DFT results

[PBEsol at r²SCAN's lattice] corundum (Al2O3), aluminum-site germanium neighboring interstitial hydrogen, q = -1, point group C3: H–Ge bond length at the defect = 1.508 Å